DFT results

Compound	System	Theory	Remark	Result
otherwise hydrogen-terminated Ge(110) surface	band of the Ge-H stretch of GeH bonded to three Ge (2 modes per cell) at the reacting site after the step SiH3CH3(g) → SiH2CH3* + H* (at two bonded surface atoms (bare Ge and bare Ge)), lateral cell size 1.4 nm²	rev-vdW-DF2	the product may have lower forms	mean length of the bonds involved in the stretch 1.561 angstrom
methylated amorphous SiO2 (a model of SiOCH), with 2.8 Si-CH3 and 1.4 OH per nm²	reaction WF6 → WF5* + F* (opening one of the surface's Si-O bonds), 1.45 nm² cell, gas at 10 Pa	transition-state theory on rev-vdW-DF2//r2SCAN+rVV10	this method missed its lab check on sticking probabilities; one patch of a glass that a learned potential made; the product can fall back, so it assumes a further step that takes 1 s; the slab may have a lower form; with estimated vibrations	log10 of the net rate per site in s⁻¹ at 150 °C, ignoring competing reactions -16.9; log10 of the net rate per site in s⁻¹ at 250 °C, ignoring competing reactions -16.3; log10 of the net rate per site in s⁻¹ at 350 °C, ignoring competing reactions -15.8; log10 of the net rate per site in s⁻¹ at 450 °C, ignoring competing reactions -15.5
intrinsic stacking fault (ISF) on the (111) plane of random zincblende ZnSe0.5Te0.5	in the absence of segregation	PBEsol on r2SCAN geometries	the same calculation in r2SCAN missed its lab check	stacking fault energy 19.8 mJ/m²
gas-phase elimination of an atomic chlorine anion from AsOCl⁻ to leave AsO	-	ωB97M-V//ωB97X-D3(BJ)	not checked against measurements	0 K dissociation energy 1.56 eV
adsorbate-free W(110)	recoil ejection of W from the surface, kick along the outward normal to the W atom, which has 10 W-W bonds to the surface and is outermost, 0.85 nm² cell at 0 K	PBEsol on r2SCAN geometries	the same calculation in r2SCAN missed its lab check on differences between elements' cohesive energies; the free atom's calculated spin isn't the real one's	rigid dissociation energy for loss of neutral W (no atoms relaxed) 11.37 eV
CH3N(CH2)CH2O(ads) → CH3N(CH2)CH2(ads) + O(ads) on the Cu(111) surface	-	harmonic transition-state theory on RPBE//rev-vdW-DF2	no saddle was found on the path	log10 k_fwd (s⁻¹) at 200 °C 7.6; log10 k_fwd (s⁻¹) at 300 °C 8.7; log10 k_fwd (s⁻¹) at 400 °C 9.5; log10 of the backward rate constant in site⁻¹ s⁻¹ at 300 °C and unit coverages 13.1
SiIOC(CH3)(CHC(CH3)(O))_ad → SiOC(CH3)(CHC(CH3)(O))_ad + I_ad on RuSi(110) (CsCl prototype, Ru/Si termination)	-	rev-vdW-DF2	this method missed its lab check	energy barrier for the surface reaction from the adsorbed initial state 0.24 eV
Hf0.5Zr0.5O2 in the tetragonal P42/nmc phase with 12.5% gallium and 12.5% niobium substitution on the cation sublattice	zero pressure, one Hf12Zr12Ga4Nb4O64 SQS	LDA	the same calculation in r2SCAN+rVV10 missed its lab check; the tetragonal cell is distorted, and is tetragonal only on average	⟨ε^S⟩, static relative permittivity 42.5; minimum principal value of the static relative permittivity tensor at fixed strain 19.1; intermediate principal component of the static permittivity tensor (clamped) 39.9; highest principal static k value at fixed strain 68.5